Relaxed structures from a DFT study of P on B's site at the As core of the 90° Shockley partial in BAs (F-43m)

They can include metastable forms and reference structures, such as a clean host or a free molecule. Learned potentials proposed many of the starting structures, and made any amorphous part.

The defect in the dipole's cell (As288B287P, charge -3, net moment 1 μB), relaxed in r2SCAN:
576
Lattice="16.5858 -16.6472 0.0114 18.557 16.6472 -0.0169 0 0 13.5337" pbc="T T T"
As 17.346 -14.206 0.033
B 19.252 -13.497 0.03
As 13.31 -11.429 0.016
As 19.159 -11.427 0.021
B 15.255 -10.731 0.02
B 21.071 -10.707 0.014
As 9.286 -8.685 0.013
As 15.209 -8.651 0.017
As 21.033 -8.658 0.011
B 17.161 -7.965 0.016
As 17.171 -5.89 0.017
As 22.958 -5.939 0.002
B 24.896 -5.298 0.006
B 7.256 -5.176 0.012
B 13.259 -5.173 0.012
B 19.127 -5.208 0.014
As 24.892 -3.279 0.008
As 30.618 -3.176 0.008
As 7.189 -3.082 0.007
As 13.333 -3.086 0.014
As 19.202 -3.135 0.017
B 21.161 -2.462 0.012
B 3.218 -2.433 0.032
B 15.343 -2.414 0.016
As 21.341 -0.386 0.021
As 32.369 -0.358 0.007
As 15.56 -0.338 0.03
B 23.305 0.222 0.008
B 17.542 0.347 0.018
B 30.416 0.344 -0.005
As 23.746 2.288 0.007
As 17.79 2.42 0.017
As 30.037 2.414 0.001
As 6.497 2.49 0.011
As 12.062 2.559 0.027
B 19.786 3.106 0.018
B 31.973 3.142 0.006
B 13.997 3.186 0.013
As 25.872 5.083 -0.001
As 14.074 5.238 0.008
As 19.893 5.182 0.012
B 27.862 5.84 -0.001
B 16.018 5.912 0.009
B 21.882 5.856 0.013
As 21.909 7.945 0.009
As 16.048 7.974 0.007
B 23.879 8.638 0.007
B 12.184 8.665 0.004
B 17.993 8.663 0.007
As 12.166 10.711 0.006
As 17.973 10.735 0.006
As 23.86 10.739 0.004
B 14.089 11.41 0.003
B 19.914 11.429 0.007
As 19.84 13.506 0.01
B 15.935 14.193 0.004
As 3.01 -0.34 0.079
B 1.022 0.354 0.052
B 6.747 0.393 0.083
B 11.597 0.575 0.302
B 9.948 0.57 0.997
As 9.328 2.547 1.53
As 10.299 -3.007 1.594
B 7.367 5.976 1.645
As 14.43 -14.207 1.72
B 16.352 -13.499 1.722
As 16.248 -11.427 1.714
As 22.046 -11.394 1.697
B 12.303 -10.74 1.71
B 18.179 -10.733 1.712
As 18.134 -8.664 1.708
As 12.258 -8.648 1.702
As 23.931 -8.64 1.679
B 8.294 -7.973 1.707
B 14.223 -7.953 1.711
B 20.069 -7.972 1.705
B 25.875 -7.983 1.694
As 14.23 -5.866 1.711
As 20.074 -5.914 1.705
As 25.86 -5.949 1.699
As 8.289 -5.846 1.698
B 16.206 -5.19 1.711
B 22.011 -5.245 1.698
B 27.783 -5.236 1.702
B 10.277 -5.126 1.652
As 22.065 -3.192 1.703
As 27.732 -3.17 1.703
As 4.246 -3.11 1.724
As 16.282 -3.112 1.717
B 23.993 -2.554 1.703
B 29.658 -2.503 1.706
B 6.2 -2.368 1.735
B 12.378 -2.352 1.688
B 18.264 -2.43 1.713
As 24.199 -0.518 1.706
As 18.444 -0.355 1.721
As 29.659 -0.426 1.707
P 27.478 0.18 1.704
B 20.424 0.321 1.713
B 14.682 0.367 1.732
B 33.263 0.353 1.711
As 14.896 2.445 1.706
As 20.739 2.388 1.706
As 26.994 2.438 1.702
As 3.651 2.454 1.716
B 22.797 3.041 1.704
B 16.859 3.127 1.708
B 29.002 3.1 1.701
B 5.525 3.197 1.694
B 11.177 3.315 1.687
As 22.866 5.134 1.7
As 16.964 5.201 1.701
As 28.9 5.185 1.696
As 11.204 5.319 1.691
B 24.873 5.798 1.698
B 18.929 5.888 1.701
B 13.14 5.95 1.695
As 24.885 7.929 1.694
As 13.153 7.99 1.693
As 18.965 7.965 1.699
B 15.085 8.673 1.696
B 20.927 8.654 1.698
As 15.063 10.731 1.695
As 20.91 10.739 1.699
B 16.989 11.429 1.696
B 22.865 11.448 1.698
As 16.916 13.499 1.697
B 18.833 14.201 1.699
As 18.639 16.295 1.71
As 12.72 -0.28 1.772
B 3.98 0.374 1.781
As 6.043 -0.267 1.876
As 9.842 -0.236 3.032
B 9.4 -2.299 3.295
B 8.353 3.283 3.253
As 8.334 5.306 3.315
As 17.345 -14.205 3.417
B 19.252 -13.492 3.415
As 13.31 -11.432 3.406
As 19.158 -11.426 3.404
B 15.255 -10.733 3.407
B 21.075 -10.72 3.396
As 9.285 -8.685 3.399
As 15.21 -8.654 3.402
As 21.035 -8.665 3.394
B 11.255 -7.951 3.389
B 17.162 -7.967 3.401
B 22.965 -7.978 3.379
As 17.173 -5.892 3.401
As 22.958 -5.94 3.389
As 11.254 -5.834 3.373
B 24.896 -5.3 3.393
B 13.247 -5.157 3.404
B 19.128 -5.207 3.398
B 7.307 -5.117 3.4
As 24.892 -3.28 3.398
As 30.62 -3.175 3.405
As 13.3 -3.062 3.414
As 19.206 -3.135 3.401
As 7.296 -2.979 3.397
B 26.789 -2.558 3.431
B 21.163 -2.462 3.398
B 3.2 -2.437 3.408
B 15.325 -2.407 3.413
As 21.344 -0.386 3.398
As 32.372 -0.357 3.417
As 2.982 -0.343 3.426
B 23.308 0.222 3.406
B 17.528 0.349 3.428
B 30.418 0.344 3.421
B 1.008 0.354 3.412
B 11.783 0.4 3.446
As 23.746 2.288 3.4
As 17.79 2.422 3.401
As 30.037 2.413 3.403
As 12.024 2.488 3.374
As 6.475 2.559 3.4
B 25.878 2.922 3.428
B 13.973 3.149 3.393
B 19.787 3.108 3.394
B 31.973 3.14 3.397
As 25.871 5.083 3.397
As 14.062 5.217 3.385
As 19.895 5.186 3.39
B 27.863 5.84 3.39
B 16.011 5.899 3.39
B 21.887 5.862 3.386
B 10.252 5.98 3.375
As 10.249 8.006 3.381
As 16.043 7.966 3.386
As 21.917 7.956 3.386
B 12.186 8.671 3.378
B 17.988 8.658 3.389
B 23.894 8.656 3.383
As 12.167 10.715 3.378
As 17.968 10.731 3.388
As 23.888 10.772 3.383
B 14.09 11.412 3.386
B 19.907 11.425 3.388
As 19.829 13.502 3.39
B 15.937 14.194 3.39
As 15.531 -0.331 3.453
As 26.423 -0.528 3.63
B 6.931 0.563 3.701
B 8.572 0.56 4.409
As 9.192 2.526 4.931
As 10.285 -3.007 5.045
B 7.373 5.959 5.032
As 14.423 -14.215 5.114
B 16.347 -13.504 5.11
As 16.246 -11.431 5.101
As 22.042 -11.388 5.095
B 12.291 -10.748 5.094
B 18.177 -10.735 5.098
As 12.255 -8.655 5.084
As 18.133 -8.665 5.093
As 23.934 -8.649 5.066
B 8.29 -7.975 5.09
B 14.221 -7.958 5.091
B 20.069 -7.973 5.088
B 25.871 -7.98 5.082
As 25.861 -5.951 5.087
As 8.287 -5.852 5.088
As 14.232 -5.872 5.09
As 20.075 -5.915 5.09
B 27.796 -5.285 5.086
B 16.209 -5.194 5.092
B 22.011 -5.244 5.084
B 10.27 -5.128 5.07
As 27.768 -3.252 5.083
As 22.063 -3.195 5.092
As 4.225 -3.128 5.09
As 16.291 -3.117 5.095
B 23.987 -2.564 5.092
B 29.643 -2.486 5.085
B 6.158 -2.373 5.087
B 18.273 -2.43 5.094
B 12.328 -2.346 5.127
As 24.2 -0.539 5.089
As 18.469 -0.354 5.103
As 29.483 -0.395 5.077
B 20.442 0.328 5.091
B 33.276 0.349 5.113
B 3.855 0.368 5.131
As 27.009 2.315 5.122
As 14.879 2.445 5.095
As 20.733 2.397 5.083
As 3.646 2.459 5.097
B 16.854 3.124 5.089
B 22.771 3.062 5.072
B 28.973 3.084 5.099
B 5.528 3.214 5.097
B 11.129 3.186 5.061
As 22.857 5.149 5.076
As 11.176 5.246 5.062
As 16.961 5.2 5.084
As 28.89 5.168 5.084
B 24.859 5.824 5.075
B 13.12 5.915 5.072
B 18.929 5.885 5.082
As 24.878 7.941 5.072
As 13.141 7.968 5.069
As 18.963 7.961 5.08
B 20.925 8.648 5.079
B 15.08 8.657 5.075
As 15.061 10.717 5.075
As 20.905 10.731 5.078
B 16.988 11.424 5.079
B 22.857 11.435 5.075
As 16.918 13.496 5.083
B 18.838 14.2 5.086
As 18.662 16.295 5.101
As 5.804 -0.288 5.179
As 12.485 -0.255 5.248
B 27.517 0.275 5.153
B 14.56 0.375 5.155
As 8.677 -0.266 6.411
B 9.131 -2.329 6.67
B 8.35 3.261 6.664
As 8.325 5.288 6.718
As 17.348 -14.206 6.804
B 19.254 -13.496 6.8
As 13.294 -11.448 6.79
As 19.161 -11.425 6.79
B 15.244 -10.739 6.792
B 21.074 -10.704 6.783
As 9.282 -8.69 6.784
As 15.204 -8.657 6.786
As 21.038 -8.653 6.779
B 11.254 -7.967 6.772
B 17.159 -7.966 6.785
B 22.97 -7.968 6.762
As 11.266 -5.859 6.755
As 17.171 -5.89 6.786
As 22.972 -5.925 6.771
B 24.911 -5.276 6.782
B 7.255 -5.175 6.778
B 13.256 -5.175 6.78
B 19.13 -5.204 6.783
As 24.935 -3.239 6.779
As 30.62 -3.189 6.774
As 7.188 -3.082 6.774
As 13.331 -3.087 6.782
As 19.207 -3.13 6.789
B 26.863 -2.602 6.789
B 21.169 -2.45 6.782
B 3.217 -2.435 6.799
B 15.341 -2.414 6.784
As 21.357 -0.374 6.781
As 32.329 -0.368 6.79
As 3.009 -0.341 6.848
As 15.559 -0.338 6.799
B 17.541 0.348 6.787
B 23.339 0.273 6.77
B 30.364 0.288 6.792
B 1.021 0.352 6.825
As 23.724 2.335 6.756
As 17.79 2.421 6.782
As 30.004 2.36 6.791
As 6.498 2.488 6.778
As 12.062 2.559 6.793
B 25.822 2.993 6.754
B 19.787 3.107 6.778
B 31.945 3.121 6.788
B 13.997 3.187 6.778
As 25.849 5.108 6.759
As 14.074 5.239 6.772
As 19.892 5.183 6.775
B 27.843 5.832 6.769
B 16.019 5.912 6.773
B 21.88 5.857 6.773
B 10.25 5.956 6.751
As 21.907 7.946 6.771
As 10.248 7.987 6.755
As 16.048 7.975 6.771
B 12.19 8.646 6.761
B 23.878 8.638 6.769
B 17.993 8.663 6.772
As 12.176 10.681 6.761
As 17.972 10.734 6.772
As 23.859 10.738 6.768
B 14.092 11.401 6.761
B 19.913 11.428 6.773
As 19.839 13.504 6.778
B 15.931 14.189 6.77
As 27.039 -0.595 6.88
B 6.747 0.392 6.85
B 11.597 0.575 7.068
B 9.947 0.569 7.764
As 9.329 2.545 8.297
As 23.93 -8.647 8.446
B 10.275 -5.126 8.419
As 10.298 -3.007 8.361
B 7.365 5.971 8.412
As 14.423 -14.218 8.487
B 16.347 -13.502 8.489
As 16.246 -11.43 8.481
As 22.046 -11.396 8.464
B 12.26 -10.789 8.477
B 18.179 -10.73 8.479
As 12.236 -8.677 8.469
As 18.138 -8.659 8.475
B 8.29 -7.971 8.474
B 14.209 -7.97 8.477
B 20.077 -7.961 8.471
B 25.87 -7.996 8.461
As 25.863 -5.968 8.466
As 14.222 -5.876 8.478
As 20.089 -5.897 8.472
As 8.288 -5.845 8.465
B 27.8 -5.329 8.469
B 16.201 -5.195 8.478
B 22.037 -5.216 8.465
As 27.794 -3.315 8.47
As 4.245 -3.112 8.491
As 16.279 -3.114 8.484
As 22.103 -3.15 8.47
B 24.057 -2.492 8.47
B 29.679 -2.541 8.473
B 6.199 -2.369 8.502
B 12.376 -2.352 8.454
B 18.263 -2.429 8.479
As 29.408 -0.503 8.475
As 18.449 -0.353 8.489
As 24.212 -0.412 8.472
As 12.719 -0.28 8.539
B 20.437 0.329 8.479
B 26.165 0.264 8.47
B 33.247 0.342 8.478
B 3.981 0.373 8.548
B 14.68 0.369 8.499
As 26.737 2.287 8.468
As 14.896 2.447 8.473
As 20.734 2.398 8.473
As 3.653 2.452 8.482
B 28.878 2.956 8.468
B 16.861 3.129 8.475
B 22.778 3.061 8.471
B 5.526 3.195 8.461
B 11.178 3.313 8.454
As 22.858 5.15 8.467
As 28.834 5.099 8.462
As 16.963 5.203 8.468
As 11.205 5.316 8.458
B 24.862 5.821 8.465
B 13.142 5.947 8.461
B 18.93 5.888 8.468
As 24.878 7.939 8.461
As 13.155 7.984 8.46
As 18.964 7.964 8.465
B 15.086 8.671 8.463
B 20.927 8.652 8.465
As 15.062 10.728 8.462
As 20.909 10.737 8.466
B 16.988 11.426 8.463
B 22.865 11.445 8.464
As 16.911 13.494 8.464
B 18.828 14.199 8.466
As 18.628 16.292 8.476
As 6.043 -0.268 8.643
As 9.842 -0.235 9.799
B 8.353 3.281 10.02
B 22.971 -7.971 10.144
As 11.252 -5.837 10.138
B 9.399 -2.299 10.062
As 27.045 -0.595 10.059
As 30.004 2.359 10.146
As 12.025 2.488 10.142
B 31.945 3.12 10.149
As 8.334 5.303 10.081
B 10.252 5.976 10.142
As 10.25 7.999 10.148
As 17.347 -14.205 10.179
B 19.254 -13.492 10.18
As 13.295 -11.451 10.166
As 19.16 -11.425 10.17
B 15.245 -10.741 10.169
B 21.078 -10.717 10.162
As 9.281 -8.691 10.162
As 15.205 -8.661 10.166
As 21.04 -8.66 10.16
B 11.249 -7.956 10.154
B 17.16 -7.968 10.165
As 17.174 -5.892 10.165
As 22.972 -5.927 10.154
B 24.912 -5.277 10.151
B 13.244 -5.16 10.169
B 19.131 -5.203 10.163
B 7.306 -5.117 10.167
As 24.935 -3.24 10.161
As 30.622 -3.187 10.173
As 13.298 -3.063 10.179
As 19.21 -3.13 10.163
As 7.295 -2.979 10.164
B 26.863 -2.602 10.152
B 21.171 -2.45 10.161
B 3.199 -2.439 10.174
B 15.323 -2.407 10.178
As 21.361 -0.374 10.171
As 32.333 -0.367 10.168
As 2.981 -0.344 10.191
As 15.53 -0.331 10.217
B 23.342 0.273 10.177
B 30.366 0.287 10.156
B 1.008 0.353 10.174
B 11.783 0.4 10.214
B 17.527 0.35 10.192
As 23.725 2.335 10.185
As 17.79 2.423 10.17
As 6.476 2.557 10.166
B 25.823 2.993 10.182
B 19.788 3.109 10.167
B 13.973 3.15 10.162
As 25.849 5.107 10.17
As 14.062 5.218 10.155
As 19.895 5.187 10.161
B 27.843 5.831 10.154
B 16.011 5.9 10.159
B 21.885 5.864 10.161
As 16.042 7.967 10.156
As 21.916 7.957 10.157
B 12.192 8.652 10.155
B 17.988 8.657 10.157
B 23.893 8.656 10.155
As 12.178 10.685 10.157
As 17.967 10.73 10.156
As 23.887 10.772 10.153
B 14.094 11.403 10.162
B 19.907 11.424 10.156
As 19.828 13.5 10.156
B 15.934 14.19 10.159
B 6.931 0.562 10.468
B 8.572 0.56 11.176
As 9.192 2.526 11.698
As 12.255 -8.655 11.846
As 23.934 -8.649 11.83
B 25.87 -7.979 11.844
As 25.861 -5.951 11.848
B 22.011 -5.244 11.845
B 10.27 -5.128 11.836
As 22.063 -3.195 11.849
As 10.285 -3.007 11.811
B 23.987 -2.565 11.849
B 27.517 0.275 11.788
As 27.01 2.315 11.815
B 28.974 3.085 11.836
B 11.129 3.186 11.83
As 11.176 5.246 11.831
As 28.891 5.168 11.84
B 13.12 5.915 11.847
B 7.373 5.959 11.797
As 13.141 7.968 11.847
As 18.963 7.961 11.849
B 20.925 8.648 11.849
B 15.08 8.657 11.85
As 15.062 10.717 11.849
As 20.905 10.731 11.846
B 16.988 11.424 11.849
B 22.857 11.435 11.844
As 16.918 13.496 11.848
As 14.423 -14.215 11.862
B 16.347 -13.504 11.868
As 16.246 -11.431 11.862
As 22.042 -11.388 11.861
B 12.292 -10.748 11.854
B 18.177 -10.735 11.861
As 18.133 -8.665 11.857
B 8.29 -7.975 11.855
B 14.221 -7.958 11.855
B 20.069 -7.974 11.852
As 8.288 -5.852 11.854
As 14.232 -5.872 11.854
As 20.075 -5.915 11.853
B 27.795 -5.285 11.854
B 16.209 -5.194 11.856
As 27.768 -3.252 11.859
As 4.225 -3.128 11.858
As 16.291 -3.117 11.858
B 29.643 -2.486 11.86
B 6.158 -2.373 11.854
B 18.273 -2.43 11.856
B 12.328 -2.346 11.893
As 24.199 -0.541 11.858
As 18.469 -0.354 11.864
As 29.483 -0.395 11.871
As 5.804 -0.289 11.945
B 20.442 0.328 11.861
B 33.276 0.349 11.851
B 3.855 0.368 11.896
B 14.56 0.375 11.921
As 14.879 2.445 11.863
As 20.733 2.397 11.862
As 3.646 2.459 11.862
B 16.854 3.124 11.858
B 22.771 3.063 11.868
B 5.528 3.214 11.862
As 22.857 5.149 11.858
As 16.961 5.2 11.852
B 24.859 5.824 11.853
B 18.929 5.885 11.852
As 24.878 7.94 11.85
B 18.838 14.2 11.852
As 18.662 16.295 11.859
As 12.485 -0.255 12.015
As 8.677 -0.265 13.178
As 26.419 -0.526 13.309
B 9.132 -2.33 13.436
B 8.35 3.263 13.431
B 11.26 -7.962 13.536
B 22.964 -7.976 13.526
As 11.268 -5.855 13.52
B 26.788 -2.557 13.509
B 25.878 2.922 13.508
As 8.325 5.291 13.485
B 10.25 5.961 13.518
As 10.247 7.995 13.522
